Simulation summary

Q: What does r2SCAN + T-matrix and Boltzmann transport give for Pd on Ga's site in β-Ga2O3 in C2/m (octahedral Ga site, charge +1, no free-carrier scattering, 1e20 defects/cm³, axes b < c < a) (remark: this method missed its lab check on dopants that give free carriers; the defect's scattering is probably a little low)?
A: The κL along a at 300 K is 13.7 W m-1 K-1, the κL along b at 300 K is 21.9 W m-1 K-1 and the lattice thermal conductivity κL along c* at 300 K is 17.6 W m-1 K-1.